compound  symmetry  method  result
Ag2CuZnF6  P21/c  r2SCAN  electron effective mass along b 19 m0; electron effective mass me* along the a direction 19 m0
Sn2Ru  I4/mcm, no. 140  r2SCAN  G 68.3 GPa; Young's modulus 175 GPa; Poisson ratio 0.28; crystal density 9.57 g cm⁻³; hydrostatic bulk modulus 133 GPa; AU 0.01
Zr9Mo4Si  P63/mmc  r2SCAN  mean Bader atomic volume of zirconium 18.8 Å^3; mean Bader atomic volume of molybdenum 23.3 Å^3; mean Bader atomic volume of silicon 26.1 Å^3
ZnAg2BaF8  P-1, no. 2  r2SCAN  closest Zn–F contact distance 2.00 Å; closest Ag–F contact distance 2.08 Å; closest Ba–F contact distance 2.58 Å
CrHoO4  I4_1/a, no. 88  r²SCAN+U shifted to the HSE06 gap  refractive index extrapolated to infinite wavelength 2.22; optical permittivity ε_opt 4.91; real part of the complex refractive index at 589 nm 2.33; static electronic birefringence 0.110; birefringence at 589 nm 0.132; optical absorption edge at 1 μm⁻¹ (direct transitions only) 2.63 eV
C15H15FN4O2S2  P-1, no. 2  r²SCAN+rVV10  number of electrons in occupied 2p states per N atom 3.3; VBM-referenced center of mass of the occupied N 2p partial DOS -4.64 eV; number of electrons in occupied 3p states per S atom 4.1; VBM-referenced center of mass of the occupied S 3p partial DOS -2.02 eV; number of electrons in occupied 2p states per F atom 5.3; VBM-referenced center of mass of the occupied F 2p partial DOS -5.78 eV
Sc6GeSb2Te3  C2/m, no. 12  r2SCAN  calculated Eg^SOC 0.00 eV
Ir5RhY6  Cmmm, no. 65  r2SCAN  closest Y–Ir contact distance 2.95 Å; closest Y–Rh contact distance 2.96 Å
BiCoZr2  P2_1/m, no. 11  r2SCAN  θCW -238 K
Ga2HgLi2Br6  P-1, no. 2  r²SCAN+rVV10  number of electrons in occupied 5d states per Hg atom 10; VBM-referenced center of mass of the occupied Hg 5d partial DOS -4.44 eV; number of electrons in occupied 4s states per Ga atom 1.1; VBM-referenced center of mass of the occupied Ga 4s partial DOS -6.50 eV; number of electrons in occupied 4p states per Ga atom 1.6; number of electrons in occupied 4p states per Br atom 5.4
In2Cs2As2O7  Imm2, no. 44  r2SCAN  formation enthalpy -1.6 eV per atom
VSnS2  R-3m, no. 166  r2SCAN  ρλ along the worst axis 59.2 ×10⁻¹⁶ Ω m²